Computed values

Q: What does r²SCAN give for cubic MgTh in Pm-3m?
A: The magnetization M is 0.00 μB/atom.

Task: estimate the r2SCAN+rVV10 result for graphite (C) in P6$_{3}$/mmc.
Answer: magnetization M 0.00 μB/atom

Q: What does r²SCAN give for tetragonal GaAg$_{4}$ in I4/m?
A: The magnetization M is 0.00 μB/atom.

Task: estimate the r²SCAN result for orthorhombic In$_{2}$PdCa in Cmcm.
Answer: magnetization M 0.00 μB/atom

Task: estimate the r²SCAN result for monoclinic Ce2CoSi2 in C2/m, monoclinic (remark: the magnetic order is undecided).
Answer: magnetization M 0.18 μB/atom

Task: estimate the HSE result for triclinic W$_{2}$Ag$_{2}$O$_{7}$ in P-1.
Answer: magnetization M 0.00 μB/atom

Q: What does r2SCAN+rVV10 give for tetragonal Th$_{4}$CuSe$_{3}$ in I4/mmm?
A: The magnetization M is 0.00 μB/atom.

Task: estimate the r²SCAN result for monoclinic BaB$_{2}$S$_{4}$ in Cc.
Answer: magnetization M 0.00 μB/atom

Task: estimate the r²SCAN result for ThTa2O7 in C2/m.
Answer: magnetization M 0.00 μB/atom

Q: What does r²SCAN give for La2Be2GeO7 in P-421m?
A: The magnetization M is 0.00 μB/atom.

Task: estimate the r²SCAN result for monoclinic Pt$_{3}$Si.
Answer: magnetization M 0.00 μB/atom

Task: estimate the r²SCAN result for Gd2Sn2O7 in Fd-3m.
Answer: magnetization M 0.00 μB/atom

Task: estimate the HSE result for orthorhombic Sr$_{3}$GeBr$_{2}$ in Immm.
Answer: magnetization M 0.00 μB/atom

Q: What does r²SCAN give for orthorhombic Cu$_{2}$TlO$_{2}$ in Imma?
A: The magnetization M is 0.00 μB/atom.

Task: estimate the r²SCAN result for hexagonal Pb$_{3}$NiLa$_{5}$ in P6$_{3}$/mcm (remark: the magnetic order is undecided).
Answer: magnetization M 0.08 μB/atom

Task: estimate the r2SCANh result for orthorhombic ZnCu$_{2}$GeSe$_{2}$S$_{2}$ in Pmn2$_{1}$.
Answer: magnetization M 0.00 μB/atom

Task: estimate the r²SCAN result for rhombohedral FeTlF$_{6}$ in R-3.
Answer: magnetization M 0.00 μB/atom

Task: estimate the r2SCANh result for kyawthuite (BiSbO$_{4}$).
Answer: magnetization M 0.00 μB/atom

Q: What does r2SCAN+rVV10 give for trigonal HfMg$_{2}$N$_{2}$ in P-3m1?
A: The magnetization M is 0.00 μB/atom.

Q: What does r2SCAN+rVV10 give for WTe3O12 in R-3?
A: The magnetization M is 0.00 μB/atom.

Task: estimate the HSE06+D3 result for trigonal Cd$_{2}$SeS in P3m1.
Answer: magnetization M 0.00 μB/atom

Q: What does r2SCAN+rVV10 give for Lu4Zr3O12 in P-1?
A: The magnetization M is 0.00 μB/atom.

Task: estimate the r2SCAN+rVV10 result for tetragonal Pb$_{2}$Pd in I4/mcm.
Answer: magnetization M 0.00 μB/atom

Q: What does r2SCAN+rVV10 give for tetragonal SnIn$_{2}$Y in P4/mmm?
A: The magnetization M is 0.00 μB/atom.